[TASK] SrIn2O4 in Pnma: theoretical direct–fundamental bandgap difference (TASK) = 0.06 eV